Calculated properties

DFT-LDA predicts that wurtzite ZnO with Mg on 33.3% of the cation sites ((0001) film at 0% biaxial strain, one quasi-random Zn32Mg16O48 cell, single domain) (remark: not checked against measurements) has an elastic stiffness constant C11 of 214 GPa, an elastic stiffness constant C12 of 128 GPa, an elastic stiffness constant C13 of 115 GPa, an elastic stiffness constant C33 of 206 GPa and an elastic stiffness constant C44 of 42 GPa.
HISS gives Rh on Ga's site in wurtzite GaN (P63mc) (net spin 1 μB at charge +1 and 2 μB at charge 0) (remark: this method missed its lab check) an ε(0/+) − E_v of 1.54 eV and an E_c − ε(0/+) of 2.52 eV.
r²SCAN on r²SCAN+rVV10 geometries gives intact adsorbed H2O on hydroxylated α-cristobalite SiO2(101) (single silanols, 4.9 OH/nm²) (θ = 0.61 nm⁻²) a change in vacuum level on adsorption (after minus before) of -0.35 eV.
LC-ωPBE-D3(BJ)/SMD//B3LYP-D4 predicts that hydrolytic Si–F bond cleavage by aqueous acid (H3O⁺) in the Si(SiH3)3–F cluster model of halogen-etched Si (no further explicit waters, etchant at 1 mol/L, direct path with no adduct) (remark: this method missed its lab check; with so few waters the separated reactants lie too high, so the etchant seems too reactive) has a ΔG‡(25 °C, largest rise from reactants or any earlier minimum) of 188.3 kJ mol⁻¹ and a log10 of the per-bond transition state theory rate in s⁻¹ at 25 °C in 1 M etchant of -20.2.
LAK gives α-diniobium carbide (Pnma) (r2SCAN-relaxed structure, b < c < a) a resistivity–mean free path product for transport along a, constant-λ approximation of 41.4 ×10⁻¹⁶ Ω m², a b-axis ρ₀λ figure of merit in the constant-mean-free-path approximation of 42.2 ×10⁻¹⁶ Ω m², a resistivity–mean free path product for transport along c, constant-λ approximation of 30.5 ×10⁻¹⁶ Ω m² and a ρλ product (constant mean free path, from the direction-averaged conductivity) of 37.2 ×10⁻¹⁶ Ω m².
r²SCAN gives a Zn atom (neighbours O at 1.94, 1.97, 1.99 and 2.04 Å; nearest metal Ga at 2.80 Å; 5.52 Å from the defect) at an O vacancy holding one H (charge 0; as H on metal; the missing O was bonded to 1 In, 1 Ga and 2 Zn; nearest metals Ga at 1.9 Å, Zn at 2.4 Å, Zn at 2.5 Å, In at 2.9 Å and Ga at 3.4 Å) in amorphous InGaZnO4 quenched at 270 K/ps (remark: not checked against measurements; a learned potential made the glass; the isotropic part lacks core polarization; this form is never the stable one in HSE06) an isotropic value of the ⁶⁷Zn hyperfine A tensor of -5.7 MHz, a smallest-magnitude principal value of the ⁶⁷Zn hyperfine tensor of -1.4 MHz, a ⁶⁷Zn hyperfine principal value (intermediate in magnitude) of -7.4 MHz and a principal ⁶⁷Zn HFCC (largest in magnitude) of -8.2 MHz.
DD-PBE0 on HSE06 geometries gives a N–Si defect pair (NO–SiIn) in c-indium(III) oxide (charge +3, spin 1/2, on the In site with 6 O at a mean 2.19 Å, about C1 symmetry, nucleus: In with 6 O at 2.11 to 2.35 Å, 3.22 Å from the atom with the most spin) an e²Qq/h of ¹¹⁵In of 234 MHz and a net spin within the atom's Voronoi cell of 0.006 electrons.
rev-vdW-DF2 predicts that Ni substituting for one Ir atom at a depth of 0.3 Å in Al/Ir-terminated IrAl(110) (remark: this method missed its lab check on pure metals) has a substitution energy relative to bulk Ir and ferromagnetic bulk Ni of 0.42 eV and a ΔE_seg (this site minus the equivalent site at 4.4 Å depth) of -0.33 eV.
LAK ΔSCF on r²SCAN geometries gives a Zn atom (neighbours O at 1.92, 1.94, 1.99 and 2.10 Å; nearest metal In at 3.04 Å; 2.48 Å from the defect) at interstitial H (charge +1; as a hydroxyl; nearest metals Zn at 2.5 Å, Zn at 2.6 Å, In at 2.8 Å, Zn at 2.9 Å and Zn at 3.0 Å) in amorphous In-Ga-Zn-O (In:Ga:Zn = 2:1:2) (remark: not checked against measurements; a learned potential made the glass; without the cell's charged background, about 0.2 eV higher per unit of positive charge) a Zn 2p core-level binding energy shift relative to the Zn average in the defect-free film of 0.22 eV.
PW6B95-D3(BJ)//ωB97X-D3(BJ) gives the pre-reaction complex of the gas-phase ligand exchange YCl3 + Al(CH3)3 → Y(CH3)Cl2 + Al(CH3)2Cl (spin singlet) (remark: not checked against measurements) a relative enthalpy ΔH at 298 K (isolated reactants taken as zero) of -76.1 kJ mol⁻¹.
HSE predicts that substitutional defect Ag_Pt in an unsupported 1T-PtSe2 sheet one monolayer thick (remark: a charge is only barely stable; such values missed their lab check) has an ε(0/+) − E_v of 0.08 eV, an E_c − ε(0/+) of 1.90 eV and a (+1/0) charge transition level relative to the vacuum level of -6.05 eV.
LDA on r²SCAN+rVV10 geometries predicts that w-Al0.630Sc0.370N with a 180° domain wall on (21-30) (IDB* domain wall, kink-to-kink distance 2½ cells, step carried by the kinks already present, one random site decoration over 216 sites) (remark: not checked against measurements) has a domain-wall energy of 188 mJ/m².
LAK on r²SCAN geometries predicts that a Ga atom (bonded to 4 O; 3.65 Å from the defect) at an O vacancy holding one H (charge -1; as H on metal; the missing O was bonded to 2 In and 1 Ga; nearest metals Ga at 1.7 Å, In at 2.1 Å, Zn at 2.7 Å, In at 3.4 Å and Zn at 3.5 Å) in amorphous In-Ga-Zn-O (In:Ga:Zn = 4:2:3) (remark: such values missed their lab check; a learned potential made the glass; it may ionize in a larger cell; metals trap two of the electrons, and in HSE06 such forms are almost never as stable as charge +1; includes a lasting rearrangement of the glass) has a ⁷¹Ga quadrupolar coupling constant C_Q of 15.9 MHz.
r²SCAN+rVV10//rev-vdW-DF2 gives Ru(acac)3 adsorbed on H-precovered Ru(0001) (5.0 H/nm²) (1.59 nm² cell, acac: acetylacetonate) (remark: the same calculation in rev-vdW-DF2 missed its lab check on clean surfaces; the search may have missed a lower arrangement of the layer) an adsorption energy (negative values indicate binding) of -3.55 eV and a weakening of adsorption relative to the clean surface (positive if weaker) of 0.24 eV.
r²SCAN+SOC + Boltzmann transport with a constant mean free path gives TaRuTe4 (Pmn21) (r2SCAN structure, axes a < b < c) (remark: the same calculation in r2SCAN missed its lab check; without dispersion, so weakly bound layers or chains may lie too far apart; so anisotropic that a polycrystal's value can lie far from the mean) a Hall carrier concentration n_H at 295 K (from the magnitude of the mean R_H) of 0.397 ×10²² cm⁻³.
a mean-field microkinetic model on optB88-vdW//rev-vdW-DF2 (worse than guessing on published processes) predicts that Mo(CO)6 + O2 + H2 thermal ALD of Mo on an Mo(321) substrate, reactants dosed in the order listed (doses: 10 Pa for 2 s then 100 Pa for 10 s then 100 Pa for 10 s, with 5 s purges) (remark: this model missed its lab check; every site acts as a step edge in the model; the model has no sink for the precursor's carbon, so any that stays limits growth; saturation is unsure, as dense layers rebuild the surface; unlimited, CVD-like growth from an endless supply of gas, with solid C favoured; the precursor alone deposits more if its residues can form a compound) has a net Mo growth per cycle at 200 °C of 1100 atoms/nm².